Simulation summary

Q: What does DFT-r2SCAN give for MoFeNi6 (P4/mmm)?
A: The magnetic moment is 0.75 μB/atom.